Crystal  Space group  Functional  Density [g/cm³]  Energy above competing phases [meV/atom]  States at Fermi level [per eV per atom]
TiTaSe  P4/nmm  r2SCAN+D4  9.11  13  0.55